PBEsol gives a 6-atom Nb cluster on α-cristobalite SiO2(101) with 2.4 OSiMe3 and 2.4 OH per nm² (lowest form found, unreacted with the surface) (remark: the same calculation in r2SCAN+rVV10 missed its lab check; an atom lies within the surface; may include a change of the surface itself; rests on an intact structure that is metastable against reacting with the surface; a cluster reacted with the surface in this method; the flat form isn't level) a cluster binding energy per atom vs. separated adatoms on the surface (positive = bound) of 4.06 eV and a dissociation energy for loss of one atom as an isolated adatom of 5.11 eV.

r²SCAN+rVV10 gives In_5 cluster on β-Si$_{3}$N$_{4}$(10$\bar{1}$0) with 4.5 NH$_{2}$ and 4.5 NH groups per nm² (most favorable adsorption geometry found, cluster unreacted with the surface) (remark: this method missed its lab check) a cluster binding energy per atom vs. separated adatoms on the surface (positive = bound) of 0.89 eV, an average binding energy per atom of the supported cluster, free-atom reference (positive = bound) of 1.77 eV and an energy required to break up into separate 3- and 2-atom clusters on the surface of 1.61 eV.